{"formula": "substitutional Sn on Al sites at the Σ3 (112)[1-10] STGB in CsCl-structured RuAl", "case": "4.59 solute atoms/nm²", "xc": "r2SCAN + Landauer transport", "remark": "this method missed its lab check on pure metals' clean boundaries; the functionals differ widely on the added resistance; may not be converged", "additional specific resistance due to the solute [fΩ m²]": 0.018, "specific resistance [fΩ m²]": 0.673, "mean electron reflection probability [%]": 47.9, "G/A (Landauer) [×10¹⁵ S/m²]": 0.7122}
{"formula": "H-elimination step cyclo[C(CHC)CHCHCHCHCH]* → cyclo[C(CC)CHCHCHCHCH]* + H* on an Mo(111) slab", "xc": "harmonic transition-state theory on RPBE//rev-vdW-DF2", "log10(k1/s⁻¹), forward step, T = 200 °C": 3.1, "log10(k1/s⁻¹), forward step, T = 300 °C": 5.0, "log10(k1/s⁻¹), forward step, T = 400 °C": 6.3, "log10 of the reverse rate coefficient in s⁻¹ per surface site at 300 °C, for unit coverages of the reacting species": 3.2}